DFT-PBEsol gives orthorhombic germanium monosulfide a ρ_calc of 4.44 g/cc. As measured, it has a density of 4.24 g/cm³ (orthorhombic).
r²SCAN+rVV10 gives hexagonal delafossite copper scandium oxide a ρ_calc of 4.63 g/cc, a decomposition energy (negative if stable) of 21 meV per atom and an atomization energy per atom of 6.13 eV atom⁻¹.